Within HSE06 hybrid DFT, beta-Mg2V2O7 is found to have a theoretical least direct gap of 4.25 eV.

ferberite (FeWO4) was studied in HSE06 hybrid DFT, where its theoretical least direct gap equals 2.06 eV.

Within HSE06 hybrid DFT, MgCd2Te2S (Cmc21) is found to have a theoretical least direct gap of 2.31 eV and a theoretical band gap with spin-orbit coupling of 2.11 eV.

Within HSE06 hybrid DFT, Ga2 O6 Sr3 (R3c) is found to have a theoretical least direct gap of 4.68 eV and a theoretical band gap with spin-orbit coupling of 4.68 eV.

Within HSEsol, F9 Fe1 Ga2 (P-3m1) is found to have a theoretical least direct gap of 5.31 eV, a theoretical band gap with spin-orbit coupling of 5.28 eV and a density of 3.79 g/cm³.

rocksalt-derived Mg2NbN3 (C2/m) was studied in HSE06 hybrid DFT, where its theoretical least direct gap equals 2.16 eV and its theoretical band gap with spin-orbit coupling equals 1.76 eV.

Al1 F1 O1 (Pnma) was studied in HSE06 hybrid DFT, where its theoretical least direct gap equals 7.30 eV, its density equals 3.40 g/cm³ and its energy above competing phases equals 76 meV/atom.

Within HSE06 hybrid DFT, cubic BaSnO3 is found to have a theoretical least direct gap of 3.05 eV, a density of 7.21 g/cm³ and an energy above competing phases of -27 meV/atom. Measurements on it find a smallest direct gap of 3.5 eV (cubic perovskite, approximate) and a density of 7.24 g/cm³.

Ba3Y(BO3)3 (R-3) was studied in HSE06 hybrid DFT, where its theoretical least direct gap equals 6.50 eV and its theoretical band gap with spin-orbit coupling equals 6.45 eV.

Within HSE06 hybrid DFT, SrLaScO4 (Cmc21) is found to have a theoretical least direct gap of 5.42 eV, a theoretical band gap with spin-orbit coupling of 5.41 eV, a density of 5.42 g/cm³ and an energy above competing phases of 34 meV/atom.

Within HSE06 hybrid DFT, Ba2 La1 O6 Sb1 (R-3) is found to have a theoretical least direct gap of 6.00 eV, a density of 6.54 g/cm³ and an energy above competing phases of -58 meV/atom.

Br1 Cl1 Te1 (P21/c) was studied in HSE06 hybrid DFT, where its theoretical least direct gap equals 1.15 eV and its theoretical band gap with spin-orbit coupling equals 1.25 eV.